Computed values

melt-quenched amorphous InGaZnO4 (quench rate 270 K/ps), In atom (bonded to 5 O; to 6 O without the defect; 2.55 Å from the defect) at an O vacancy (charge +2; the missing O was bonded to 2 In and 1 Ga; nearest metals In at 2.6 Å, In at 2.6 Å, Zn at 2.8 Å, In at 2.9 Å and Ga at 3.1 Å) by r2SCAN (remark: not checked against measurements; a learned potential made the glass; without the cell's charged background, about 0.2 eV higher per unit of positive charge; with the core hole its sign may differ) => In 1s binding energy shift without final-state effects, relative to the In average in the defect-free film 0.41 eV, ΔEB(In 1s, initial state) with respect to the same site in the defect-free cell 0.25 eV